DFT (PBEsol) gives trigonal HfTa2C3 in P-3m1 a lattice constant a of 3.176 Å, a lattice constant c of 7.776 Å, a density of 14.09 g/cm³, a mean distance to the nearest neighbour of 2.237 Å and a shortest distance between two atoms of 2.226 Å. DFT (PBE) gives a Sb dopant on a Pb site (Sb_Pb) in tetragonal PbS in I4/mmm (6.25% Sb doping, -0.5% biaxial strain in the (001) plane) a calculated widest gap near the Fermi level of 0.399 eV and a calculated gap between filled and empty levels of 0.000 eV. In experiments on undoped PbS (phase not stated), the band gap is 0.41 eV (bulk value). r2SCAN+D3(BJ) gives B1 BaSe (001) (film thickness 16.7 Å) a surface energy of 0.43 J/m². DFT (PBE) gives orthorhombic SrIrO3 in Cmcm a lattice constant a of 3.276 Å, a lattice constant b of 10.28 Å and a lattice constant c of 7.515 Å. revTPSS gives a neutral missing Sn atom (V_Sn) in C15b MgCu4Sn (24-site supercell) a density of states within about 0.4 eV of the Fermi level of 0.336 states/eV per atom. SCAN gives trigonal InGaAl2P4 (11-20) in P3m1 (film thickness 7.8 Å) an electron affinity of 3.76 eV. HSEsol predicts that tetragonal Pb4SnS4Se in I4mm has a calculated smallest direct gap of 0.641 eV. DFT (PBEsol) predicts that the (110) surface of Sc3Al2N5 in I4/mmm (6.5 Å film) has an ionization energy of 3.67 eV. PET-MAD-S 1.6 (machine-learned potential) gives rhombohedral InBP2 (11-20) in R3m (film thickness 3.6 Å) a surface energy of 0.24 J/m². DFT (PBEsol) gives cubic WAl12 in Im-3 a lattice constant a of 7.546 Å, a density of 3.924 g/cm³, a mean distance to the nearest neighbour of 2.719 Å and a shortest distance between two atoms of 2.719 Å. When it is measured, a = 7.58 Å (WAl12 type) and the density is 3.88 g/cm³ (cubic). MACE-MPA-0 (machine-learned potential) gives monoclinic As2Sb2S3Te3 in C2/m a formation energy of -0.09 eV per atom. r2SCAN meta-GGA predicts that monoclinic TlBS3 in P21/c has a calculated smallest direct gap of 2.190 eV. DFT (PBE) predicts that tetragonal CoNiCu in I4mm has a lattice constant a of 2.504 Å, a lattice constant c of 10.77 Å, a density of 8.911 g/cm³, a mean distance to the nearest neighbour of 2.465 Å and a shortest distance between two atoms of 2.445 Å. DFT (PBE) gives beta-KBiS2 (11-20) (film thickness 6.2 Å) a surface energy of 0.50 J/m². DFT (PBE) gives the (010) surface of Ni2GeSi in Pmc21 (16.9 Å film) a density of states within about 0.2 eV of the Fermi level of 0.425 states/eV per atom. DFT (PBE) predicts that Ga substituting for Sn in a sheet of SnCuO2 (11.1% Ga) has a height between the outermost atoms of 1.734 Å, a mean distance from the doped site to its 4 nearest neighbours of 1.907 Å and a change in area per atom of 1.093 %.